First-principles data

zircon-type HfSiO₄, Si–Si defect pair (Si(Hf)–Si(Hf)), charge +2, spin 1, about C1 symmetry, nucleus: Si with 4 O at 1.60 to 1.68 Å, part of the defect, 3.99 Å from the atom with the most spin
functional: PBEsol on HSE06 geometries
remark: the isotropic part lacks core polarization
²⁹Si isotropic hf coupling (Axx + Ayy + Azz)/3: 0.17 MHz
anisotropic ²⁹Si hyperfine constant b (A∥ = a + 2b): -0.15 MHz

α-quartz SiO₂, S–Ga defect pair (S(O)–Ga(Si)), charge 0, spin 1/2, about C1 symmetry, nucleus: Si with 3 O at 1.59 to 1.60 Å and 1 S at 2.12 Å, 2.12 Å from the atom with the most spin
functional: DD-PBE0 on HSE06 geometries
remark: the isotropic part lacks core polarization
²⁹Si isotropic hf coupling (Axx + Ayy + Azz)/3: 26.0 MHz
anisotropic ²⁹Si hyperfine constant b (A∥ = a + 2b): 0.59 MHz

4H-SiC, Ti–P defect pair (Ti(Si)–P(C)), 4H polytype, charge 0, spin 1/2, on the quasi-cubic site of C and the quasi-cubic site of Si, about Cs symmetry, nucleus: Si with 4 C at 1.83 to 1.90 Å, 3.23 Å from the atom with the most spin, mean of 2 alike
functional: HSE
remark: not fully relaxed; the isotropic part lacks core polarization
²⁹Si isotropic hf coupling (Axx + Ayy + Azz)/3: -14.6 MHz
anisotropic ²⁹Si hyperfine constant b (A∥ = a + 2b): -1.04 MHz

Si, Se–Al defect pair (Se(Si)–Al(Si)), charge 0, spin 1/2, about C3v symmetry, nucleus: Si with 4 Si at 2.36 Å, 3.7 Å from the atom with the most spin, mean of 6 alike
functional: r2SCAN on HSE06 geometries
remark: probably depends on the cell's size; the isotropic part lacks core polarization
²⁹Si isotropic hf coupling (Axx + Ayy + Azz)/3: -16.2 MHz
anisotropic ²⁹Si hyperfine constant b (A∥ = a + 2b): -0.87 MHz

Si₂N₂O (Cmc2₁), B–Al defect pair (B(Si)–Al(Si)), charge +1, spin 3/2, about C1 symmetry, nucleus: Si with 1 O at 1.61 Å and 3 N at 1.69 to 1.78 Å, 1.78 Å from the atom with the most spin
functional: PBEsol on HSE06 geometries
remark: the isotropic part lacks core polarization
²⁹Si isotropic hf coupling (Axx + Ayy + Azz)/3: 8.38 MHz
anisotropic ²⁹Si hyperfine constant b (A∥ = a + 2b): -0.09 MHz

zinc-blende SiGe, interstitial Co, an ordered alloy, charge 0, spin 3/2, about Td symmetry, nucleus: Si with 4 Ge at 2.41 to 2.44 Å and 1 Co at 2.44 Å, 2.44 Å from the atom with the most spin, mean of 4 alike
functional: DD-PBE0 on HSE06 geometries
remark: the isotropic part lacks core polarization
²⁹Si isotropic hf coupling (Axx + Ayy + Azz)/3: -9.69 MHz
anisotropic ²⁹Si hyperfine constant b (A∥ = a + 2b): 0.71 MHz

zircon-type ZrSiO₄, vacancy–N defect pair (Va(O)–N(O)), charge 0, spin 1/2, about Cs symmetry, nucleus: Si with 4 O at 1.63 to 1.65 Å, 5.54 Å from the atom with the most spin
functional: r2SCAN on HSE06 geometries
remark: this charge is never the stable one; the isotropic part lacks core polarization
²⁹Si isotropic hf coupling (Axx + Ayy + Azz)/3: -11.9 MHz
anisotropic ²⁹Si hyperfine constant b (A∥ = a + 2b): -0.50 MHz

β-Si₃N₄, substitutional Rh on the Si site, charge -1, spin 1, about C1 symmetry, nucleus: Si with 4 N at 1.66 to 1.76 Å, 2.91 Å from the atom with the most spin
functional: r2SCAN on HSE06 geometries
remark: the isotropic part lacks core polarization
²⁹Si isotropic hf coupling (Axx + Ayy + Azz)/3: -3.82 MHz
anisotropic ²⁹Si hyperfine constant b (A∥ = a + 2b): 0.52 MHz

zinc-blende InP (F-43m), Si on In's site next to interstitial H, charge +1, spin 1/2, about C3v symmetry, nucleus: Si with 1 H at 1.75 Å and 3 P at 2.27 Å, part of the defect, 3.33 Å from the atom with the most spin
functional: r2SCAN on HSE06 geometries
remark: this charge is never the stable one; the isotropic part lacks core polarization
²⁹Si isotropic hf coupling (Axx + Ayy + Azz)/3: -404 MHz
anisotropic ²⁹Si hyperfine constant b (A∥ = a + 2b): -43.6 MHz

GaP, Si–Si defect pair (Si(Ga)–Si(Ga)), charge +1, spin 1/2, about C2v symmetry, nucleus: Si with 4 P at 2.28 to 2.31 Å, part of the defect and with the most spin, mean of 2 alike
functional: r2SCAN on HSE06 geometries
remark: the isotropic part lacks core polarization
²⁹Si isotropic hf coupling (Axx + Ayy + Azz)/3: -328 MHz
anisotropic ²⁹Si hyperfine constant b (A∥ = a + 2b): -13.0 MHz